DFT results

* 4H-SiC, complex formed by a vacant C site and a vacant Si site, 4H polytype, charge -1, spin 1/2, on the quasi-cubic site of C and the quasi-cubic site of Si, about Cs symmetry, nucleus: C with 3 Si at 1.82 to 1.84 Å, with the most spin: PBEsol on HSE06 geometries (remark: a mean over unlike nuclei or directions) ¹³C Fermi contact term a 79.2 MHz, ¹³C anisotropic hyperfine parameter b (A∥ = a + 2b) 41.8 MHz, atomic spin population (Voronoi partitioning) 0.484 electrons